Simulation summary

Li2TaNbO6 (R3); PW91; computed smallest direct gap: 3.389 eV
CrBr<sub>2</sub> (C2/m, No. 12), P = 1.5 GPa; PBEsol0 (remark: not the ground state); largest local spin magnetic moment μ<sub>spin</sub>: 3.799 μ_B